Compound & Space group & System & Functional & Result \\
\hline
tetragonal CrO & P4$_{2}$/mmc & transition: Néel & r2SCAN disordered spins, mean field & mean-field estimate of T_N from the spin-disordered state 1105 K \\
LuHfNbO6 & C2/c & - & r2SCANh & calculated direct band gap 5.12 eV; crystal density 8.67 g/cm^3; formation energy ΔE$_{cp}$ relative to the most competing phases 24 meV per atom \\
tetragonal Ni$_{4}$Zn & I4/m & - & DFT (r2SCAN) & largest atomic magnetic moment 0.60 μB; saturation magnetization 0.46 T; absolute DOS spin polarization at E$_{F}$ 56 %; energy of the lowest non-ferromagnetic order relative to the ferromagnetic state 28 meV per magnetic atom \\
orthorhombic YNiP & Pnma & - & DFT-PBE & formation enthalpy -1.14 eV atom⁻¹ \\
tetragonal RbMn$_{2}$SbS & I4mm & - & r2SCAN+rVV10 & crystal density 4.53 g/cm^3; formation energy ΔE$_{cp}$ relative to the most competing phases -3 meV per atom; cohesive energy 3.53 eV atom⁻¹ \\
orthorhombic LiAu$_{3}$S$_{2}$ & Pccm & - & r2SCAN+rVV10 & magnetic moment per atom 0.00 μB/atom \\
Ca(O2)2 & I4/mcm & - & DFT (r2SCAN) & crystal density 2.68 g/cm^3; formation energy ΔE$_{cp}$ relative to the most competing phases 107 meV per atom; cohesive energy 3.89 eV atom⁻¹ \\
hexagonal LiNiAs & P6$_{3}$/mmc & - & DFT (r2SCAN) & magnetic moment per atom 0.00 μB/atom \\
tetragonal Ca$_{2}$As & I4/mmm & - & DFT-PBE & magnetic moment per atom 0.00 μB/atom \\
BaAg2SnSe4 & I222 & - & a fit to the RPA's screening (on r2SCAN's bands) & screening wave vector 1.20 Å⁻¹ \\
rhombohedral NaYbS$_{2}$ & R$\bar{3}$m & - & DFT (r2SCAN) & B$_{0}$ 48 GPa \\
monoclinic Te$_{2}$S & C2 & - & r2SCAN+rVV10 & V/N 30.0 Å^3/atom \\
enargite-type Cu$_{3}$PS$_{4}$ & - & - & r2SCAN+rVV10 & crystal density 4.29 g/cm^3; cohesive energy 3.91 eV atom⁻¹ \\
CsAl(CN2)2 & I4/mcm & - & r2SCAN+rVV10 & crystal density 2.78 g/cm^3; formation energy ΔE$_{cp}$ relative to the most competing phases -2 meV per atom; cohesive energy 5.52 eV atom⁻¹ \\
monoclinic CsAuS$_{3}$ & C2/c & - & r2SCAN+rVV10 & calculated direct band gap 2.30 eV \\
rhombohedral BaMgSe$_{2}$ & R$\bar{3}$m & - & r2SCAN+rVV10 & crystal density 4.83 g/cm^3; formation energy ΔE$_{cp}$ relative to the most competing phases 116 meV per atom; cohesive energy 4.19 eV atom⁻¹ \\
monoclinic LiMnS$_{2}$ & C2/m & - & DFT (r2SCAN) & crystal density 3.19 g/cm^3; cohesive energy 3.84 eV atom⁻¹ \\
NaLaTiO4 & P4/nmm & - & DFT (r2SCAN) & formation enthalpy -3.24 eV atom⁻¹ \\
monoclinic Cs$_{2}$CoCrS$_{4}$ & C2/m & - & r2SCAN+rVV10 & noncollinear stabilization energy relative to the most stable collinear configuration 0.0 meV per magnetic atom; frozen-geometry noncollinear (NCL) energy gain 0.0 meV per magnetic atom; energy lowering from the most stable planar or collinear to a non-coplanar spin structure 0.0 meV per magnetic atom; energy gain of the lowest magnetic state found (collinear or noncollinear) over the trial's own order 0.0 meV per magnetic atom; net magnetic moment per magnetic atom with unconstrained spin directions 0.00 μB; magnetisation with non-collinear order allowed 0.00 T \\
hexagonal Na$_{2}$Zn$_{6}$O$_{7}$ & P$\bar{6}$ & - & DFT (r2SCAN) & formation enthalpy -1.46 eV atom⁻¹ \\
orthorhombic LiFeF$_{4}$ & Cmc2$_{1}$ & - & r2SCAN+U & formation enthalpy -2.74 eV atom⁻¹ \\
CrTeI & Pmmn & - & DFT-PBE & largest atomic magnetic moment 3.02 μB; saturation magnetization 0.34 T; absolute DOS spin polarization at E$_{F}$ 64 %; energy of the lowest non-ferromagnetic order relative to the ferromagnetic state 0.0 meV per magnetic atom \\
FeUN2Br2 & Cmcm & - & r2SCAN+rVV10 & crystal density 6.90 g/cm^3; formation energy ΔE$_{cp}$ relative to the most competing phases 181 meV per atom; cohesive energy 4.89 eV atom⁻¹; total DOS at the Fermi energy 0.28 per eV per atom \\
CsCoBr3 & P63/mmc & double counting: following, kelvin: 600 & PBEsol+DMFT at 600 K & magnetic-ion contribution to the states at the poorer edge of that gap 75 % \\